First-principles data

crystal	symmetry	system	functional	remark	result
MnNiAl₂	P4/mmm	-	PBEsol+DMFT	-	maximum dynamically screened moment of a d shell in the paramagnetic state 2.161 Bohr magnetons; maximum instantaneous local moment of a d shell 2.693 Bohr magnetons
ZnAl3	C2/m	(010) surface, 7.0 Å film	r²SCAN	-	electron work function 4.13 eV
Au₈Sn₂SiGeSb₄	C2/m	-	HSE06	-	calculated energy band gap 0.00 eV
Ti₆GaC(112̄0) surface	R3̄	thickness t = 11.6 Å	r²SCAN	-	nearest-neighbor distance averaged over all atoms 2.150 angstrom; vertical distance between the film's topmost and bottommost nuclei 10.64 angstrom; minimum interatomic distance 1.988 angstrom
Ba₂CuGa₇	Cmm2	point defect In_Ga (site 2 of 5), substitution level 1/21	GGA-PBEsol	doubtful	density of electronic states g(E) within roughly 0.4 eV on either side of the Fermi level 0.347 states/eV per atom
Cr₂CoB₂	P4/mbm	neutral point defect Vac_B, 40-atom simulation cell	PBEsol+DMFT	-	maximum dynamically screened moment of a d shell in the paramagnetic state 0.676 Bohr magnetons; maximum instantaneous local moment of a d shell 2.022 Bohr magnetons
TiNb₂(001) surface	Cmcm	thickness t = 9.5 Å	r²SCAN	-	nearest-neighbor distance averaged over all atoms 2.712 angstrom; vertical distance between the film's topmost and bottommost nuclei 7.191 angstrom; minimum interatomic distance 2.640 angstrom
Ta₂VC₂	R3̄m	-	HISS+SOC	-	calculated energy band gap 0.00 eV
Mg₅CuZn₄	P4/mmm	neutral point defect Oᵢ, 40-atom simulation cell	GGA-PBEsol	-	density of electronic states g(E) within roughly 0.4 eV on either side of the Fermi level 0.298 states/eV per atom
In₂AlSb₃	Cmc2₁	point defect Mg_Al, substitution level 1/4	GGA-PBEsol	-	substitution energy -0.66 eV
LaRhGe₂	Cmcm	neutral point defect Vac_La, vs. pure elements, 32 atoms/cell	HSE06	doubtful: it includes the strain energy of another functional's geometry	formation energy E_f 5.13 eV
K₂CuP	Cmcm	-	HSE06	-	calculated widest DOS gap near the Fermi level E_F 1.912 eV; calculated E_gap (HOMO-LUMO) 1.912 eV
Y₃PSe₂	-	thin (101̄0)-oriented layer, approximately 14 Å thick, {211} in cubic notation, with lanthanum replacing the outermost yttrium	GGA-PBEsol	-	density of electronic states g(E) within roughly 0.2 eV on either side of the Fermi level 0.433 states/eV per atom
CaCu₃	R3̄m	-	r²SCAN	-	density of electronic states g(E) within roughly 0.2 eV on either side of the Fermi level 0.379 states/eV per atom; mean Fermi speed 7.485 10⁵ m/s
TiNbGe	P6̄2m	-	GGA-PBEsol	-	volume per atom 16.1 Å3/atom
MgNiO3	R-3	-	RPA@r2SCAN	-	ΔE_f -1.66 eV atom⁻¹